Computed values

At the detailed balance with unit sticking on rev-vdW-DF2 level, HF* on Si-terminated TiSi2(021) (C49 phase, cell with a < c < b) (remark: this method missed its lab check on binding energies) shows a log10 of the desorption rate constant in s⁻¹ (200 °C) of 11.7, a log10 of the desorption rate constant in s⁻¹ (300 °C) of 12.0 and a log10 of the desorption rate constant in s⁻¹ (400 °C) of 12.3.
According to detailed balance with unit sticking on rev-vdW-DF2, CH2CHCCH/Mo(321) (remark: this method missed its lab check on binding energies) has a log10 of the desorption rate constant in s⁻¹ (200 °C) of -34.3, a log10 of the desorption rate constant in s⁻¹ (300 °C) of -24.9 and a log10 of the desorption rate constant in s⁻¹ (400 °C) of -18.4.
At the detailed balance with unit sticking on r2SCAN+rVV10//rev-vdW-DF2 level, Al(N(CH3)2)3 adsorbed on Al-terminated γ-TiAl(110) (remark: the same calculation in rev-vdW-DF2 missed its lab check on binding energies; the slab's lower magnetic state isn't used) shows a log10 of the desorption rate constant in s⁻¹ (200 °C) of -10.4, a log10 of the desorption rate constant in s⁻¹ (300 °C) of -5.2 and a log10 of the desorption rate constant in s⁻¹ (400 °C) of -1.6.
At the detailed balance with unit sticking on optB88-vdW//rev-vdW-DF2 level, CH3NCH2 on a tetragonal MoSi2(110) surface terminated by both Mo and Si atoms (remark: the same calculation in rev-vdW-DF2 missed its lab check on binding energies) shows a log10 of the desorption rate constant in s⁻¹ (200 °C) of -3.3, a log10 of the desorption rate constant in s⁻¹ (300 °C) of 0.4 and a log10 of the desorption rate constant in s⁻¹ (400 °C) of 3.0.
According to detailed balance with unit sticking on optB88-vdW//rev-vdW-DF2, CH3CN/Cu(111) (remark: the same calculation in rev-vdW-DF2 missed its lab check on binding energies) has a log10 of the desorption rate constant in s⁻¹ (200 °C) of 10.3, a log10 of the desorption rate constant in s⁻¹ (300 °C) of 11.1 and a log10 of the desorption rate constant in s⁻¹ (400 °C) of 11.5.
At the detailed balance with unit sticking on r2SCAN+rVV10//rev-vdW-DF2 level, SiCl2 adsorbed on NiSi(111) exposing both Ni and Si atoms (remark: the same calculation in rev-vdW-DF2 missed its lab check on binding energies) shows a log10 of the desorption rate constant in s⁻¹ (200 °C) of -11.8, a log10 of the desorption rate constant in s⁻¹ (300 °C) of -6.9 and a log10 of the desorption rate constant in s⁻¹ (400 °C) of -3.4.
According to detailed balance with unit sticking on r2SCAN+rVV10//rev-vdW-DF2, CpH adsorbed on Ni-terminated δ-Ni2Si(100) (axes b < a < c) (remark: the same calculation in rev-vdW-DF2 missed its lab check on binding energies) has a log10 of the desorption rate constant in s⁻¹ (200 °C) of -7.1, a log10 of the desorption rate constant in s⁻¹ (300 °C) of -2.7 and a log10 of the desorption rate constant in s⁻¹ (400 °C) of 0.3.
At the detailed balance with unit sticking on r2SCAN+rVV10//rev-vdW-DF2 level, Al(C2H5)2Cp adsorbed on Al-terminated Al3Ti(110) (remark: the same calculation in rev-vdW-DF2 missed its lab check on binding energies) shows a log10 of the desorption rate constant in s⁻¹ (200 °C) of 7.2, a log10 of the desorption rate constant in s⁻¹ (300 °C) of 9.1 and a log10 of the desorption rate constant in s⁻¹ (400 °C) of 10.5.